Computed values

Compound	Method	Hirshfeld charge on the Os in the product [e]	Hirshfeld charge on the Si in the product [e]
the gas-phase addition OsO4 + SiH4 → OsO2(SiH3O)(OH)	ωB97X-D3(BJ)	0.77	0.38